Calculated properties

Compound & Space group & System & Functional & Result & expt. \\
\hline
PaSe₂Br & No. 11 & - & optB86b-vdW & formation energy per atom -1.36 eV atom⁻¹ & - \\
RbLaHf2O6 & Amm2 & no spin & r2SCAN+rVV10 & calculated density 8.08 g/cm3; cohesive energy 7.15 eV atom⁻¹ & - \\
PbAs2O6 & P-31m & - & r²SCAN & compression modulus 130 GPa & - \\
ThUSb2As2 & I4/mmm & - & GGA-PBEsol & energy to promote an f electron to empty band states (Hubbard-I limit) 3.9 eV & - \\
TlYI₄ & No. 13 & - & r²SCAN & computed bandgap 3.01 eV & - \\
SrMnRuP₂ & No. 123 & - & r²SCAN & formation energy per atom -1.02 eV atom⁻¹ & - \\
BaIrP & No. 198 & - & r²SCAN & net spin moment 0.00 μB per atom & - \\
CsFeCr2O8 & C2/m & - & r2SCAN+U & calculated density 3.43 g/cm3; energy above the convex hull of competing phases -32 meV per atom & - \\
CsLa₂Br₄Cl & No. 140 & - & DD-r2SCANH with spin-orbit coupling & difference between the lowest direct and fundamental band gaps (E_dir − Eg) in DD-r2SCANH 0.05 eV & - \\
ScOCl & Pmmn & - & r2SCAN+rVV10 & shear elastic modulus 27.2 GPa; elastic modulus 66.5 GPa & - \\
K₂CoMn₂S₄ & No. 21 & - & r²SCAN & average volume per atom 22.8 A^3/atom & - \\
RhPtBi₄ & No. 8 & - & r²SCAN & average volume per atom 26.1 A^3/atom & - \\
LiMgF₃ & No. 161 & - & HSE & computed smallest direct band-gap energy Eg,dir 10.02 eV; calculated density 2.93 g/cm3 & - \\
Ca₂Pt & No. 62 & - & r²SCAN & average volume per atom 26.0 A^3/atom & - \\
Ti₄Nb₂C₃Cl₆ & No. 12 & - & r2SCAN+D4 & calculated density 4.32 g/cm3; energy above the convex hull of competing phases -6 meV per atom; density of states at the Fermi level 0.31 per eV per atom & - \\
MgCO₃ & No. 155 & - & optB86b-vdW & formation energy per atom -2.11 eV atom⁻¹ & MgCO3 (magnesite, R-3c): formation enthalpy = -1095.8 kJ/mol (298.15 K) \\
ThHfTi₂O₈ & No. 82 & - & r²SCAN & net spin moment 0.00 μB per atom & - \\
tetragonal BaWO₄ & - & - & GGA-PBEsol & net spin moment 0.00 μB per atom & - \\
K₃Ag₂O₄ & No. 12 & - & HSE & formation energy per atom -0.68 eV atom⁻¹ & - \\
Ga₂Si₉O₂₀ & No. 82 & - & r²SCAN & average volume per atom 15.4 A^3/atom & - \\
Be₂Al₃B₄ & No. 164 & - & r²SCAN & calculated density 2.86 g/cm3; energy above the convex hull of competing phases 214 meV per atom; cohesive energy 4.66 eV atom⁻¹; density of states at the Fermi level 0.10 per eV per atom & - \\
LuBiSe₃ & No. 36 & - & HSE & computed smallest direct band-gap energy Eg,dir 2.30 eV & - \\
ThP₂O₇ & No. 15 & - & r2SCAN+rVV10 & computed bandgap 5.96 eV & - \\
MgSiO₃ & No. 9 & - & DD-r2SCANH & computed bandgap 8.95 eV & MgSiO3 (enstatite, Pbca): band gap = 8.8 eV (300 K, normal-incidence specular reflectance) \\